Computed values

* Hf4RhIn (space group P4/mmm), -2.4% biaxial strain in the (001) plane: r²SCAN volume 20.2 Å³/atom
* In4GaP2Sb3 (space group R3m), +2.4% biaxial strain in the (0001) plane: HSE volume 31.0 Å³/atom
* Hf$_{2}$ZrVN$_{2}$ (space group Pm, #6): SevenNet-l3i5 (machine-learned potential) volume 14.3 Å³/atom
* CdZn3TeSe3 (space group Pm): MACE-MPA-0 (machine-learned potential) volume 26.7 Å³/atom